Compound & Case & Functional & Remark & Result \\
\hline
low-density non-crystalline InGaZnO4 (mass density 5.24 g/cm³) & metal with a share of the trapped electrons at an O vacancy holding one H (charge -1; with two electrons trapped on metals) & HSE06 on r2SCAN geometries & such values missed their lab check; a learned potential made the glass; some sites may ionize in a larger cell; most sites are probably less stable than at charge +1 & average magnitude of C_Q(⁷¹Ga) over 11 such Ga sites 21.7 MHz; min abs(C_Q) of ⁷¹Ga for 11 sites with Ga as that atom 8.6 MHz; upper end of the range of unsigned ⁷¹Ga quadrupole couplings C_Q at 11 such gallium sites 34.9 MHz; 1σ spread in the absolute ⁷¹Ga quadrupole coupling constant C_Q across 11 sites where the atom is Ga 8.5 MHz \\
amorphous gallium-zinc oxide (5:1 Ga:Zn) & nearest metal to an H on metal at an O vacancy holding two H (charge 0) & HSE06 on r2SCAN geometries & such values missed their lab check; a learned potential made the glass; some sites include a lasting rearrangement of the glass & site-averaged size of the nuclear quadrupole coupling constant C_Q of ⁷¹Ga over 6 sites with 4 O and 1 H neighbors 19.7 MHz \\